B1 indium mononitride / MS2 / compression modulus 167 GPa [observed: bulk modulus = 170 GPa (rocksalt)]
Pt3CuAl4 (R3, No. 146) / PET-OMAD-S (machine-learned potential) / compression modulus 165 GPa